## cubic scandium(III) oxide, arsenic interstitial defect
r2SCAN with HSE06 band edges results
remark: a lower state may be missing; an unsure finite-size correction
zero-phonon line (ZPL) for hole capture at q = +2: 2.98 eV
reorganization energy for hole capture by the q = +2 defect: 2.07 eV
mean phonon energy of the q → q + 1 hole-capture transition with q = +2: 35 meV
Huang–Rhys factor S (lower bound, hole capture, q = +2): 58.9
classical hole capture barrier from the configuration coordinate diagram (initial charge +2): 0.10 eV
spectral width of the emission at room temperature (h⁺ capture, initial q = +2): 0.83 eV

## monoclinic hafnium dioxide, boron dopant on a hafnium site
DD-RSH-CAM results
remark: this method missed its lab check on levels
zero-phonon line for electron capture in charge state 0: 5.06 eV
relaxation energy for electron capture in charge state 0: 1.61 eV
mean energy of the phonons coupled to electron capture by a center of charge 0: 59 meV
lower bound on the electron–phonon coupling strength (Huang–Rhys S) for electron capture at defect charge 0: 27.3
classical barrier for nonradiative electron capture in the 0 charge state: 1.86 eV
peak photon energy emitted if electron capture by the 0 charge state is radiative: 3.46 eV

## rhombohedral barium titanium oxide (R3m), hydrogen interstitial defect
DD-RSH-CAM results
remark: a lower state may be missing; not checked against measurements
zero-phonon line (ZPL) for hole capture at q = 0: 3.86 eV
reorganization energy for hole capture by the q = 0 defect: 0.97 eV
mean phonon energy of the q → q + 1 hole-capture transition with q = 0: 80 meV
Huang–Rhys factor S (lower bound, hole capture, q = 0): 12.1
classical hole capture barrier from the configuration coordinate diagram (initial charge 0): 2.16 eV
PL peak position for radiative hole capture by the 0 charge state: 2.89 eV

## ordered Sc$_{0.125}$Al$_{0.875}$N (Cm), chlorine interstitial defect, chemically ordered alloy
DD-RSH-CAM results
remark: a lower state may be missing; not converged with the cell's size; this method missed its lab check on levels
zero-phonon line (ZPL) for hole capture at q = -1: 3.48 eV
reorganization energy for hole capture by the q = -1 defect: 1.12 eV
mean phonon energy of the q → q + 1 hole-capture transition with q = -1: 71 meV
Huang–Rhys factor S (lower bound, hole capture, q = -1): 15.7
classical hole capture barrier from the configuration coordinate diagram (initial charge -1): 1.25 eV
PL peak position for radiative hole capture by the -1 charge state: 2.36 eV